Simulation summary

| Formula | Space group | System | Method | Remark | Result |
|---|---|---|---|---|---|
| gaseous CoF2 | - | 10 Pa in 100 Pa N2 | unimolecular rate theory on r2SCAN-D4//PBE0-D3(BJ) | the same calculation in ωB97M-V missed its lab check on main-group rates; the program warned about an electronic state | upper bound on the total one-step unimolecular decomposition rate constant, as log10(k/s⁻¹), at 100 °C -61.9; upper bound on the total one-step unimolecular decomposition rate constant, as log10(k/s⁻¹), at 200 °C -46.5; upper bound on the total one-step unimolecular decomposition rate constant, as log10(k/s⁻¹), at 300 °C -36.5; upper bound on the total one-step unimolecular decomposition rate constant, as log10(k/s⁻¹), at 400 °C -29.5 |
| gas-phase reaction HfCl3(NEt2) → HfCl2(NEt2) + Cl | - | - | a collision-limit estimate on ωB97M(2)//PBE0-D3(BJ) | not checked against measurements | log10 of an upper bound on the high-pressure rate constant in s⁻¹ at 200 °C -39.5; log10 of an upper bound on the high-pressure rate constant in s⁻¹ at 300 °C -29.6; log10 of an upper bound on the high-pressure rate constant in s⁻¹ at 400 °C -22.6 |
| BF2(ads) → BF(ads) + F(ads) on Mo(321) at a B precoverage of 23.4 nm⁻² | - | 1.11 nm² surface supercell | harmonic transition-state theory on r2SCAN+rVV10//rev-vdW-DF2 | the same calculation in rev-vdW-DF2 missed its lab check on clean surfaces' barriers; the surface itself rearranges; the layer rearranges into a lower form than its reference; the layer has a lower arrangement that the search missed; the barrier may be too high, as the path starts above the reactants' lowest state | log10 of the reverse reaction rate per site in s⁻¹ at unit coverages and 300 °C 5.3 |
| amorphous Al2O3 with 7.2 OH per nm² | - | reaction MeSO3H → O3SMe* + H* (by O-H scission; MeSO3H = methanesulfonic acid), 1.11 nm² cell | optB88-vdW//r2SCAN+rVV10 | not checked against measurements; one patch of a glass that a learned potential made; the slab has a lower form | ΔE_rxn (separated reactants → adsorbed products) -1.63 eV |
| parallel-plate capacitor of wurtzite-type Al0.67Sc0.33N(0001) with both Mo(110) plates grounded | - | 8 cation planes thick, ordered alloy with zigzag chains of the rarer cation, bcc Mo strained to fit the film, abrupt single-domain model, with 2/3 N added for each outermost cation at its top interface | TASK on r2SCAN+rVV10 geometries | not checked against measurements; an electrode reconstructed | ΦBn(P↑) − ΦBn(P↓), averaged over both interfaces -0.27 eV |
| Ru | P63/mmc, No. 194 | Cl adatom on the (0001) surface, Cl coordinated to 2 edge Ru at the A step (close-packed, square microfacet) of the unreconstructed stepped (01-19) surface, 10.5 Å mean terrace width, A/B steps alternating, 1 Cl every 8.1 Å along the step | r2SCAN+rVV10 on rescaled PBEsol geometries | not checked against measurements | energy relative to the most stable terrace site -0.28 eV |
| Al at the coincidence interface of Mo(110) with Ru(0001) | - | one solute atom per 1.05 nm², matched at 15:16 surface cells, rotated by 24.7°, Ru strained by 3% and 0.9% | r2SCAN meta-GGA | not checked against measurements; an idealized interface, with no sites tried inside the Ru | surface segregation energy E_seg^surf relative to substitution in bulk Mo, solute on the Mo fracture surface (negative if bound) -0.80 eV |
| one tantalum atom replacing titanium at a lattice site 4.2 Å below the terminating aluminum layer of the gamma-phase TiAl (110) surface | - | Miller indices refer to the four-atom cell | rev-vdW-DF2 | - | Δz of Ta from the topmost clean-surface atoms (positive outward) -4.15 angstrom; Ta displacement from the ideal lattice site 0.01 angstrom; shortest Ta–Ti distance 2.78 angstrom; shortest Ta–Al distance 2.84 angstrom; Bader effective charge of Ta -0.66 e; maximum relaxation distance of any host atom 0.01 angstrom |
| the aqueous equilibrium [NbOF3(H2O)2] + HF ⇌ [NbF4(OH)(H2O)] + H2O | - | - | LC-ωPBE-D3(BJ)/SMD//B3LYP-D4 with no outer waters | not checked against measurements, and ωB97M-V/SMD's mean absolute error on binding constants is 8.1 log units | common logarithm of the reaction equilibrium constant at 25 °C 2.9 |
| WSi2 | I4/mmm, No. 139 | - | RPBE on rescaled r2SCAN geometries | - | bulk N(EF) 0.0739 states/(eV atom) |
| amorphous InGaZnO4 of low density (5.53 g/cm³) | - | Zn atom (bonded to 4 O; 3.84 Å from the defect) at an O vacancy (charge +2; the missing O was bonded to 1 In and 3 Zn; nearest metals Zn at 2.1 Å, In at 2.2 Å, Zn at 2.7 Å, Zn at 2.8 Å and Ga at 3.3 Å) | HSE06 on r2SCAN geometries | such values missed their lab check; a learned potential made the glass | ⁶⁷Zn quadrupole coupling C_Q (eQV_zz/h) -16.6 MHz |
| Si–H bond oxidation by peracetic acid (PAA) in water for the SiH(GeH3)2-H cluster model of SiGe | - | microsolvated by 3 additional waters, 1 mol/L etchant, concerted oxidation | ωB97M-V/C-PCM//B3LYP-D4 | this method missed its lab check | ΔGRC relative to isolated reactants (T = 25 °C) 37.6 kJ/mol; Gibbs energy ΔG of the post-reactive complex relative to the reactants at infinite separation (25 °C) -381.2 kJ/mol |
| bare Si(100) slab with p(2×2) dimer buckling | - | etch step PF3(g) → F (on 1 Si) + PF2 (on 1 Si) (PF3 breaking its P-F bond), 1.18 nm² supercell | rev-vdW-DF2//r2SCAN+rVV10 | not checked against measurements | initial-state adsorption energy Ead (negative for binding) -0.72 eV; energy change on forming the product from the separated reactants -1.65 eV; ΔEr for the best of the sites examined (separated reactants to product) -1.59 eV |
| HCl at the OH-terminated 4H-SiC(0001) surface, one OH per topmost Si | - | molecular adsorption, coverage 1.02 nm⁻² | RPA@PBEsol//r2SCAN+rVV10 | not checked against measurements; an idealized termination | adsorption energy (negative if bound) -0.19 eV |
| tetragonal PbTiO3 | P4mm | Si on Pb's site | r2SCAN with HSE06 band edges | a lower state may be missing | zero-phonon line energy E_ZPL for capture of a hole by the defect with charge +1 2.25 eV; Franck-Condon shift dFC for capture of a hole by a center of charge +1 1.63 eV; ⟨ħω⟩ (h⁺ capture, initial q = +1) 57 meV; lower-bound estimate of the Huang–Rhys parameter S for hole trapping in charge state +1 28.7; classical barrier for nonradiative hole capture in charge state +1 0.06 eV |
| Σ29 (520)[001] symmetric tilt grain boundary in CsCl-type IrAl | - | - | r2SCAN meta-GGA | - | radius of the largest interstitial hole, to the nearest nucleus 2.23 angstrom |